DFT results

LiAlP2S6 (#15), ultrathin sheet, 1-layer
functional: r2SCAN+D3(BJ)
cleavage energy: 0.26 J/m2

YSc2N3 (Pmmn), (100) surface, 4.9 Å film
functional: PBEsol
surface formation energy: 2.97 J/m2